Calculations on Zn2LaMg2 (space group I4/mmm) (-3% biaxial strain in (110), no Poisson relaxation) with vdW-DF2 yield a density of states within about 0.2 eV of the Fermi energy of 0.909 states/eV per atom, an energy difference ΔE with respect to the unstrained lattice of 16.13 meV per atom and a mean biaxial stress (tension positive) of -3.919 GPa.
Calculations on InZnLu2 (space group P4/mmm) with HSE06 yield a calculated energy band gap of 0.0 eV.
With HSE06, we obtain for YAgSSe (space group R3m) a min. optical phonon freq. at Γ (imag. as negative) of 36.59 cm-1.
Calculations on CuPd2Pt3 (space group P-3m1) with PBEsol (remark: without LO-TO splitting) yield an ω_max(Γ) of 249 cm-1.
With PBEsol, we obtain for CsMg2Cd2As3 (space group Pmmm) a volume of 27 Å^3/atom.
With r2SCAN, we obtain for stannite-type ZnCu2GeTe4 (uniaxial [110] strain of -3%) an energy difference ΔE with respect to the unstrained lattice of 5.526 meV per atom and a longitudinal stress in uniaxial tension (+) or compression (−) of -2.187 GPa.
With rev-vdW-DF2, we obtain for Cu3Sn (space group Pm-3m) an E_f of 0.0 eV atom⁻¹. In the lab, Cu3Sn (phase not stated) shows a formation enthalpy of -8 kcal/mol (298 K).
Calculations on Na2KPOS3 (space group Cm) (+4.5% biaxial strain in (001), no Poisson relaxation) with r2SCAN yield an energy difference ΔE with respect to the unstrained lattice of 15.03 meV per atom and a mean biaxial stress (tension positive) of 2.152 GPa.